Calculated properties

Within r2SCAN+rVV10, one Li atom on free-standing monolayer 1H-WS2 with two neighbouring S vacancies in the upper face (where it lands from above) (remark: this method missed its lab check) is found to have an out-of-plane position relative to the sheet center plane of 2.43 Å.

Within r2SCAN+rVV10, single Au atom on suspended single-layer 1T-HfSe₂ with one V_Se in the top face (in its adsorbed configuration, reached from the upper face) (remark: this method missed its lab check) is found to have an out-of-plane position relative to the sheet center plane of 1.51 Å.

Within r2SCAN+rVV10, lone niobium atom on a free-standing one-layer 1H-WSe₂ membrane with one missing Se atom in the top face (adatom binding site reached from the lower side) (remark: this method missed its lab check) is found to have an out-of-plane position relative to the sheet center plane of -1.60 Å.

Within r2SCAN+rVV10, one Mo atom on suspended single-layer 1H-WS₂ with one O substituting for S on the upper side (at its most stable site) (remark: a lower state that displaces an atom of the sheet isn't counted) is found to have an out-of-plane position relative to the sheet center plane of -1.56 Å, a Mo Bader charge of 0.97 e, a Hirshfeld spin population of Mo, N↑ − N↓ of 0.00 Bohr magnetons, a total magnetic moment of 0 Bohr magnetons, a nearest-neighbor Mo–W distance of 2.21 Å and a nearest-neighbor Mo–S distance of 2.27 Å.

Within r2SCAN+rVV10, single Nb atom on suspended single-layer 1T-PtS₂ with one V_S in the top face (in its adsorbed configuration, reached from the upper face) (remark: this method missed its lab check) is found to have an out-of-plane position relative to the sheet center plane of 1.24 Å.

Ga single atom + 2 V_S (adjacent, both top layer) in free-standing 1H-MoS₂ monolayer (adatom binding site reached from the lower side) was studied in r2SCAN+rVV10 (remark: this method missed its lab check), where its out-of-plane position relative to the sheet center plane equals -3.43 Å.

Within r2SCAN+rVV10, Ta single atom + 2 V_S (adjacent, both top layer) in free-standing 1H-WS₂ monolayer (at the saddle point for penetration through the sheet) (remark: the highest hop lies on one face, not in the crossing) is found to have an out-of-plane position relative to the sheet center plane of -3.22 Å, a Ta Bader charge of 0.95 e, a Hirshfeld spin population of Ta, N↑ − N↓ of 2.86 Bohr magnetons, a total magnetic moment of 3 Bohr magnetons, a nearest-neighbor Ta–S distance of 2.34 Å and a deformation energy of the sheet of 0.27 eV.

Within r2SCAN+rVV10, one Ag atom on free-standing monolayer 1H-WSe2 with a vacancy of one W and three of its Se neighbours (cut from the upper face) (where it lands from above) (remark: this method missed its lab check) is found to have an out-of-plane position relative to the sheet center plane of 1.61 Å.

one Mn atom on suspended single-layer 1H-WSe₂ with one O substituting for Se on the upper side (adatom binding site reached from the lower side) was studied in r2SCAN+rVV10 (remark: this method missed its lab check), where its out-of-plane position relative to the sheet center plane equals -3.44 Å.

Au single atom + 2 V_S (adjacent, both top layer) in free-standing 1H-MoS₂ monolayer (at the saddle point for penetration through the sheet) was studied in r2SCAN+rVV10, where its out-of-plane position relative to the sheet center plane equals -1.48 Å, its Au Bader charge equals -0.11 e, its Hirshfeld spin population of Au, N↑ − N↓ equals 0.03 Bohr magnetons, its total magnetic moment equals 1 Bohr magnetons, its nearest-neighbor Au–S distance equals 2.22 Å and its nearest-neighbor Au–Mo distance equals 2.57 Å.

one W atom on free-standing monolayer h-BN with a Stone-Wales defect (where it lands from below) was studied in r2SCAN+rVV10 (remark: this method missed its lab check; the atom heals the defect), where its out-of-plane position relative to the sheet center plane equals -1.52 Å.

single W atom on suspended single-layer 1T-PtS₂ with one V_S in the top face (at its most stable site) was studied in r2SCAN+rVV10 (remark: a lower state that displaces an atom of the sheet isn't counted), where its out-of-plane position relative to the sheet center plane equals 0.22 Å, its W Bader charge equals 1.52 e, its Hirshfeld spin population of W, N↑ − N↓ equals 1.11 Bohr magnetons, its total magnetic moment equals 2 Bohr magnetons, its nearest-neighbor W–S distance equals 2.39 Å and its nearest-neighbor W–Pt distance equals 2.41 Å.

Within r2SCAN+rVV10, one Re atom on free-standing monolayer h-BN with a 21.8° tilt boundary of pentagons and heptagons, with B-B bonds (at the transition state for passing through) is found to have an out-of-plane position relative to the sheet center plane of 0.45 Å, a Re Bader charge of 0.46 e, a Hirshfeld spin population of Re, N↑ − N↓ of 0.63 Bohr magnetons, a total magnetic moment of 1 Bohr magnetons, a nearest-neighbor Re–N distance of 1.89 Å and a nearest-neighbor Re–B distance of 1.92 Å.

Y single atom + 2 V_S (adjacent, both top layer) in free-standing 1H-WS₂ monolayer (at the saddle point for penetration through the sheet) was studied in r2SCAN+rVV10, where its out-of-plane position relative to the sheet center plane equals -0.14 Å, its Y Bader charge equals 1.54 e, its Hirshfeld spin population of Y, N↑ − N↓ equals 0.08 Bohr magnetons, its total magnetic moment equals 1 Bohr magnetons, its nearest-neighbor Y–S distance equals 2.56 Å and its nearest-neighbor Y–W distance equals 2.62 Å.

one Li atom on free-standing monolayer 1H-MoTe2 with one Te vacancy in the upper face (where it lands from above) was studied in r2SCAN+rVV10 (remark: this method missed its lab check), where its out-of-plane position relative to the sheet center plane equals 2.28 Å.

lone lead atom on a free-standing one-layer 1H-WS₂ membrane with one missing S atom in the top face (at the saddle point for penetration through the sheet) was studied in r2SCAN+rVV10, where its out-of-plane position relative to the sheet center plane equals -1.65 Å, its Pb Bader charge equals 0.54 e, its Hirshfeld spin population of Pb, N↑ − N↓ equals 0.00 Bohr magnetons, its total magnetic moment equals 0 Bohr magnetons, its nearest-neighbor Pb–S distance equals 2.30 Å and its nearest-neighbor Pb–W distance equals 2.57 Å.

Within r2SCAN+rVV10, one V atom on free-standing monolayer 1T-SnS2 with one S vacancy in the upper face (where it lands from above) (remark: this method missed its lab check) is found to have an out-of-plane position relative to the sheet center plane of 1.78 Å.

one Cu atom on suspended single-layer 1H-MoSe₂ with one O substituting for Se on the upper side (at the saddle point for penetration through the sheet) was studied in r2SCAN+rVV10 (remark: the path crosses beside the opening), where its out-of-plane position relative to the sheet center plane equals -0.04 Å, its Cu Bader charge equals 0.16 e, its Hirshfeld spin population of Cu, N↑ − N↓ equals 0.12 Bohr magnetons, its total magnetic moment equals 1 Bohr magnetons, its nearest-neighbor Cu–Mo distance equals 2.30 Å and its nearest-neighbor Cu–Se distance equals 2.48 Å.

isolated Ru atom on defective free-standing ML InSe (one V_Se, upper face) (in its adsorbed configuration, reached from the upper face) was studied in r2SCAN+rVV10 (remark: this method missed its lab check), where its out-of-plane position relative to the sheet center plane equals 2.89 Å.

one Co atom on free-standing monolayer 1H-WS2 with two neighbouring S vacancies in the upper face (at the transition state for passing through) was studied in r2SCAN+rVV10, where its out-of-plane position relative to the sheet center plane equals 0.40 Å, its Co Bader charge equals 0.09 e, its Hirshfeld spin population of Co, N↑ − N↓ equals 1.17 Bohr magnetons, its total magnetic moment equals 1 Bohr magnetons, its nearest-neighbor Co–S distance equals 2.18 Å and its nearest-neighbor Co–W distance equals 2.23 Å.

Ca single atom on defective free-standing 1H-MoS₂ monolayer with a four-atom vacancy (1 Mo + 3 neighbouring S) cut from the upper side (at the saddle point for penetration through the sheet) was studied in r2SCAN+rVV10, where its out-of-plane position relative to the sheet center plane equals -0.37 Å, its Ca Bader charge equals 1.39 e, its Hirshfeld spin population of Ca, N↑ − N↓ equals 0.00 Bohr magnetons, its total magnetic moment equals 0 Bohr magnetons, its nearest-neighbor Ca–S distance equals 2.59 Å and its nearest-neighbor Ca–Mo distance equals 3.18 Å.